We ran r2SCAN on a-In-Ga-O (In:Ga = 1:1) containing an H_i defect (Fermi level at the conduction band edge, relative to ½H2) (remark: a learned potential made the glass; the activation energy is too high, to judge by measurements) and found that its standard deviation over samples of the minimum E_form plus long-range migration barrier, charge state +1 is 0.09 eV.
When hydrogen interstitial (H_i) in a-In-Ga-Zn-O with In:Ga:Zn = 4:2:3 (Fermi level at the conduction band edge, relative to ½H2) is calculated with HSE06 (relaxed in HSE06) (remark: a learned potential made the glass; the activation energy is too high, to judge by measurements), the standard deviation over samples of the minimum E_form plus long-range migration barrier, charge state +1 is 0.09 eV.
When hydrogen interstitial (H_i) in a-In-Ga-Zn-O with In:Ga:Zn = 5:1:6 (Fermi level at the conduction band edge, relative to ½H2) is calculated with HISS (remark: a learned potential made the glass; the activation energy is too high, to judge by measurements), the standard deviation over samples of the minimum E_form plus long-range migration barrier, charge state +1 is 0.13 eV.
We ran DD-PBE0 on a-Ga-Zn-O (Ga:Zn = 5:1) containing an H_i defect (Fermi level at the conduction band edge, relative to ½H2) (remark: a learned potential made the glass; the activation energy is too high, to judge by measurements) and found that its standard deviation over samples of the minimum E_form plus long-range migration barrier, charge state +1 is 0.13 eV.
When a-In-Ga-O (In:Ga = 2:1) containing an H_i defect (Fermi level at the conduction band edge, relative to ½H2) is calculated with DD-PBE0 (remark: a learned potential made the glass; the activation energy is too high, to judge by measurements), the standard deviation over samples of the minimum E_form plus long-range migration barrier, charge state +1 is 0.08 eV.
When hydrogen interstitial in a-InGaZnO4 (Fermi level at the conduction band edge, relative to ½H2) is calculated with HSE06 (remark: a learned potential made the glass; the activation energy is too high, to judge by measurements), the standard deviation over samples of the minimum E_form plus long-range migration barrier, charge state +1 is 0.07 eV.
We ran r2SCAN on V_O in amorphous Ga-Zn-O (Ga:Zn = 1:1 at. ratio) (Fermi level at the conduction band edge, relative to ½O2) (remark: a learned potential made the glass; not checked against measurements) and found that its standard deviation over samples of the minimum E_form plus long-range migration barrier, charge state +2 is 0.17 eV.
We ran DD-PBE0 on a-In-Zn-O (In:Zn = 1:5) containing an H_i defect (Fermi level at the conduction band edge, relative to ½H2) (remark: a learned potential made the glass; the activation energy is too high, to judge by measurements) and found that its standard deviation over samples of the minimum E_form plus long-range migration barrier, charge state +1 is 0.10 eV.
When oxygen vacancy (V_O) in amorphous indium gallium zinc oxide with In:Ga:Zn = 1:3:6 (Fermi level at the conduction band edge, relative to ½O2) is calculated with DD-PBE0 (remark: a learned potential made the glass; not checked against measurements), the standard deviation over samples of the minimum E_form plus long-range migration barrier, charge state +2 is 0.40 eV.